formula & space group & functional & calculated least direct gap [eV] \\
\hline
HSi₂O₃Br & P1, No. 1 & HSE06 & 7.19 \\